Calculated properties

Q: What does DFT (r2SCAN) give for Sc2MoO6 (I-42m)?
A: The volume is 12 Å³ per atom.